Computed values

| formula | symmetry | functional | remark | E_mix (ref. BaSnO₃ and BaZrO₃, both R3̄c) [meV atom⁻¹] |
|---|---|---|---|---|
| Ba₂ZrSnO₆ | R3̄ | DFT (r2SCAN) | doubtful | -25.26 |